Calculated properties

compound; symmetry; theory; atomic volume [Å³/atom]
Cs2LiRhF6; P-3m1; r²SCAN+rVV10; 16.6
TaTeSe; Cm; r²SCAN+rVV10; 24.8
tetragonal NaLi2BN2; I4/mmm; HSE06; 10.4
rhombohedral ZnAlPS; R3m; PBE; 20.5
tetragonal ScSiS; P4/nmm; PBEsol; 16.7
Fe2BeSi; I4/mmm; r2SCAN; 9.9
orthorhombic Ca2Ac3Ni2N3; Cmmm; r2SCAN; 21.0
rhombohedral KBaTeBr; R3m; r2SCAN; 41.4